gaseous SnEt4, name: tetraethyltin; ωB97X-D3(BJ); zero-point energy 7.111 eV
gaseous Ir(NMe2)2⁺, triplet, cation of: bis(dimethylamido)iridium; ωB97X-D3(BJ) (remark: a ground state's spin is unsure); zero-point energy 4.498 eV
gaseous InMe(dmae)⁺, singlet, cation of: (2-dimethylaminoethoxo)(methyl)indium; ωB97X-D3(BJ); zero-point energy 4.978 eV
gaseous C2H5Br⁺, doublet, cation of: bromoethane; ωB97X-D3(BJ); zero-point energy 1.773 eV; minimum harmonic frequency ω_min 199 cm⁻¹; highest harmonic vibrational frequency 3211 cm⁻¹